Within B3LYP, In3PSb2 (space group I-4m2) ((001) in-plane biaxial strain of +1.5%) is found to have a calculated band gap Eg of 0.49 eV.
the hafnium silicide HfSi (space group Fm-3m) was studied in PBEsol, where its D_calc equals 9.175 g/cm³, its average nearest-neighbor distance ⟨dNN⟩ equals 2.654 angstrom, its unit cell dimension a equals 5.308 angstrom and its shortest distance between hafnium and a neighbouring atom equals 2.654 angstrom. As measured, HfSi (FeB type, Pnma) has a density of 10.27 g/cm³.
A free-standing 2D crystal of indium gallium selenide InGaSe3 (+2% in-plane uniaxial strain perpendicular to the shortest lattice vector) was studied in PBEsol, where its calculated band gap Eg equals 0.29 eV.
Within r²SCAN+D3(BJ), HfZr2S3Se3 (space group P3m1) is found to have a hole effective mass mh* harmonically averaged over directions of 0.330 m₀.
Within PBE, the potassium mercury oxide K2HgO2 (space group I4/mmm) is found to have a calculated band gap Eg of 2.21 eV.
Within PBEsol, the magnesium manganese telluride MgMnTe2 (space group Cm) (ε_[001] = +2.25%, uniaxial) is found to have a maximum atom-resolved spin moment of 4.139 μB, an energy relative to the unstrained structure of 1.886 meV atom⁻¹ and a uniaxial tensile stress (negative in compression) of 0.883 GPa.
the beryllium zinc cadmium oxide Be2ZnCdO4 (space group Pm) (ε_[100] = -0.5%, uniaxial) was studied in PBEsol, where its electron band mass equals 0.31 m₀.
Within PBE0, Cd4Se3Te (space group Pmm2) (on the lattice of Hg4Se3Te) is found to have a calculated band gap Eg of 1.72 eV.
Within EAM (force field), the Fe-Co-Ni compound Fe2Co2Ni (space group I4mm) (remark: without LO-TO splitting) is found to have a highest optical phonon frequency at Γ of 284 cm^-1.
alpha-SnO (space group P4/nmm) was studied in LDA, where its calculated band gap Eg equals 0.19 eV. As measured, it has a band gap of 0.7 eV (indirect, optical absorption).
the lead tin telluride Pb3SnTe4 (space group P4/mmm) was studied in r2SCAN, where its ΔEf equals -0.45 eV atom⁻¹.
SrHfBi2Sb4 (space group P4/mmm) (at 3 GPa) was studied in PBE, where its atomic volume equals 27.4 Å^3/atom.